Calculated properties

[HSE] ordered In₀.₂₅Ga₀.₇₅P [Amm2], at the lattice parameters of InGa₃As₄: theoretical lowest direct bandgap = 1.270 eV
[HSE] wurtzite magnesium telluride [P6₃mc], under biaxial strain of +3% in the (0001) plane, other dimensions fixed: theoretical lowest direct bandgap = 2.924 eV, strain energy per atom = 15.31 meV per atom, mean in-plane stress (negative in compression) = 2.309 GPa [expt.: unstrained MgTe (β, wurtzite, P63mc): band gap = 3.49 eV (direct)]
[HSE] Al₇P₂Sb₅ [R3m], at the lattice parameters of Ga₇P₂Sb₅: theoretical lowest direct bandgap = 0.957 eV
[DD-RSH-CAM] YAlSe3 [R3m], on the lattice of BiAlSe3: theoretical lowest direct bandgap = 3.100 eV
[r²SCAN+D3(BJ)-ATM] calcium indium sulfide [Cccm]: theoretical lowest direct bandgap = 2.753 eV [expt.: CaIn2S4 (Fd-3m): band gap = 1.98 eV]
[GGA-PBEsol] silver copper gallium oxide AgCuGa₂O₄ [P-6m2], (0001) plane strained biaxially by -3.6%: theoretical lowest direct bandgap = 1.150 eV
[DD-PBE0] SiAsH [P3m1], at the lattice parameters of SiPH: theoretical lowest direct bandgap = 4.089 eV
[HSE] ordered MgSe₀.₂₅Te₀.₇₅ [I-42m]: theoretical lowest direct bandgap = 3.103 eV